Simulation summary

amorphous In-Ga mixed oxide with a molar In-to-Ga ratio of 2:1, In atom (bonded to 6 O at 2.09 to 2.52 Å), defect-free, quenched sample 3 by LAK on r2SCAN geometries (remark: such values missed their lab check, which had only other elements; a learned potential made the glass) -> C_Q (e²qQ/h) of ¹¹⁵In 332 MHz
amorphous In-Zn oxide (In:Zn = 2:1), In atom (bonded to 5 O; to 6 O without the defect; 2.62 Å from the defect) at an O vacancy holding two H (charge +2; as one H on metal and a hydroxyl; the missing O was bonded to 4 In; nearest metals In at 1.9 Å, In at 2.0 Å, In at 2.4 Å, In at 2.6 Å and In at 3.3 Å) by DFT (r2SCAN) (remark: such values missed their lab check, which had only other elements; a learned potential made the glass; includes a lasting rearrangement of the glass; the sign means little, as η is near 1) -> C_Q (e²qQ/h) of ¹¹⁵In 178 MHz, η_Q 0.98
amorphous In-Ga mixed oxide with a molar In-to-Ga ratio of 1:2, In atom (bonded to 6 O; 3.28 Å from the defect) at interstitial H (charge -1; as a hydroxyl; nearest metals Ga at 2.4 Å, Ga at 2.5 Å, Ga at 2.7 Å, Ga at 2.8 Å and In at 3.2 Å) by DFT (r2SCAN) (remark: such values missed their lab check, which had only other elements; a learned potential made the glass; it may ionize in a larger cell; metals trap two of the electrons, and in HSE06 such forms are almost never as stable as charge +1) -> C_Q (e²qQ/h) of ¹¹⁵In -269 MHz, η_Q 0.66
amorphous In-Ga-Zn oxide (In:Ga:Zn = 2:1:2), In atom (bonded to 6 O at 2.12 to 2.31 Å), defect-free, quenched sample 6 by LAK on r2SCAN geometries (remark: such values missed their lab check, which had only other elements; a learned potential made the glass) -> C_Q (e²qQ/h) of ¹¹⁵In -95 MHz
amorphous In-Ga-Zn oxide (In:Ga:Zn = 4:1:1), In atom (bonded to 6 O; to 5 O without the defect; 2.67 Å from the defect) at interstitial H (charge +1; as a hydroxyl; nearest metals Ga at 2.7 Å, In at 2.7 Å, In at 2.8 Å, In at 2.9 Å and In at 3.0 Å) by HSE06 on r2SCAN geometries (remark: such values missed their lab check, which had only other elements; a learned potential made the glass; includes a lasting rearrangement of the glass) -> C_Q (e²qQ/h) of ¹¹⁵In 250 MHz
amorphous In-Ga mixed oxide with a molar In-to-Ga ratio of 3:1, In atom (bonded to 6 O at 2.07 to 2.37 Å), defect-free, quenched sample 7 by LAK on r2SCAN geometries (remark: such values missed their lab check, which had only other elements; a learned potential made the glass) -> C_Q (e²qQ/h) of ¹¹⁵In -195 MHz
a-In–Ga–Zn–O with cation ratio In:Ga:Zn = 10:1:1, In atom (bonded to 5 O; 3.27 Å from the defect) at interstitial H (charge +1; as a hydroxyl; nearest metals In at 2.7 Å, In at 2.7 Å, In at 2.9 Å, Zn at 3.1 Å and In at 3.1 Å) by HSE06 on r2SCAN geometries (remark: such values missed their lab check, which had only other elements; a learned potential made the glass) -> C_Q (e²qQ/h) of ¹¹⁵In 221 MHz
a-In–Ga–Zn–O with cation ratio In:Ga:Zn = 2:1:1, In atom (with a share of the trapped electrons; neighbours O at 2.06, 2.16 and 2.19 Å; nearest metal Ga at 2.66 Å; 1.88 Å from the defect) at an O vacancy holding one H (charge -1; as H on metal; the missing O was bonded to 1 In, 1 Ga and 1 Zn; nearest metals Ga at 1.5 Å, In at 1.9 Å, Zn at 2.4 Å, Ga at 3.4 Å and Ga at 3.6 Å) by HSE06 on r2SCAN geometries (remark: such values missed their lab check, which had only other elements; a learned potential made the glass; it may ionize in a larger cell; metals trap two of the electrons, and in HSE06 such forms are almost never as stable as charge +1) -> C_Q (e²qQ/h) of ¹¹⁵In -285 MHz, η_Q 0.34
a-In–Ga–Zn–O with cation ratio In:Ga:Zn = 3:2:1, In atom (bonded to 5 O; 2.78 Å from the defect) at interstitial H (charge -1; as H on metal; nearest metals Ga at 1.6 Å, In at 2.3 Å, Zn at 2.7 Å, In at 2.8 Å and In at 3.3 Å) by LAK on r2SCAN geometries (remark: such values missed their lab check, which had only other elements; a learned potential made the glass; usually not the lowest form at this charge) -> C_Q (e²qQ/h) of ¹¹⁵In 185 MHz
a-In–Ga–Zn–O with cation ratio In:Ga:Zn = 3:1:1, In atom (with a share of the trapped electrons; neighbours O at 2.14, 2.27, 2.28, 2.37 and 2.38 Å; nearest metal Zn at 2.76 Å; 1.83 Å from the defect) at an O vacancy (charge 0; the missing O was bonded to 2 In and 2 Zn; nearest metals Zn at 1.6 Å, Zn at 1.8 Å, In at 1.8 Å, In at 2.5 Å and Zn at 3.7 Å) by HSE06 on r2SCAN geometries (remark: such values missed their lab check, which had only other elements; a learned potential made the glass) -> C_Q (e²qQ/h) of ¹¹⁵In 178 MHz, η_Q 0.30
a-In–Ga–Zn–O with cation ratio In:Ga:Zn = 2:3:1, In atom (bonded to 5 O at 2.09 to 2.21 Å), defect-free, quenched sample 7 by r2SCAN with semicore states (remark: such values missed their lab check, which had only other elements; a learned potential made the glass) -> C_Q (e²qQ/h) of ¹¹⁵In 307 MHz
amorphous In-Ga mixed oxide with a molar In-to-Ga ratio of 1:1, In atom (bonded to 3 O and 1 H; to 5 O without the defect; 1.85 Å from the defect) at an O vacancy holding one H (charge -1; as H on metal; the missing O was bonded to 1 In and 2 Ga; nearest metals Ga at 1.7 Å, In at 2.0 Å, Ga at 3.0 Å, Ga at 3.5 Å and Ga at 3.5 Å) by DFT (r2SCAN) (remark: such values missed their lab check, which had only other elements; a learned potential made the glass; it may ionize in a larger cell; metals trap two of the electrons, and in HSE06 such forms are almost never as stable as charge +1; includes a lasting rearrangement of the glass) -> C_Q (e²qQ/h) of ¹¹⁵In -205 MHz, η_Q 0.88
amorphous In2O3, In atom (bonded to 6 O; 3.04 Å from the defect) at an O vacancy holding one H (charge +1; as H on metal; the missing O was bonded to 4 In; nearest metals In at 2.3 Å, In at 2.4 Å, In at 2.5 Å, In at 2.5 Å and In at 3.0 Å) by DFT (r2SCAN) (remark: such values missed their lab check, which had only other elements; a learned potential made the glass; the sign means little, as η is near 1) -> C_Q (e²qQ/h) of ¹¹⁵In 174 MHz, η_Q 0.98
amorphous In-Zn mixed oxide with a molar In-to-Zn ratio of 1:2, In atom (bonded to 6 O at 2.08 to 2.61 Å), defect-free, quenched sample 3 by LAK on r2SCAN geometries (remark: such values missed their lab check, which had only other elements; a learned potential made the glass; the sign means little, as η is near 1) -> C_Q (e²qQ/h) of ¹¹⁵In 133 MHz
a-In–Ga–Zn–O with cation ratio In:Ga:Zn = 4:2:3, In atom (bonded to 5 O; 3.38 Å from the defect) at an O vacancy with one H 2.2 Å away (charge -1; as H on metal; the missing O was bonded to 1 In, 1 Ga and 2 Zn; the metals nearest to the vacant site are Zn at 1.4 Å, Ga at 1.5 Å, Zn at 2.0 Å, In at 2.4 Å and Zn at 3.4 Å) by DFT (r2SCAN) (remark: such values missed their lab check, which had only other elements; a learned potential made the glass; it may ionize in a larger cell; metals trap two of the electrons, and in HSE06 such forms are almost never as stable as charge +1; the sign means little, as η is near 1) -> C_Q (e²qQ/h) of ¹¹⁵In 155 MHz, η_Q 0.94
amorphous In-Zn mixed oxide with a molar In-to-Zn ratio of 5:1, In atom (bonded to 5 O at 2.09 to 2.22 Å) (the higher in coupling of 2 such), defect-free, quenched sample 6 by r2SCAN with semicore states (remark: such values missed their lab check, which had only other elements; a learned potential made the glass) -> C_Q (e²qQ/h) of ¹¹⁵In 275 MHz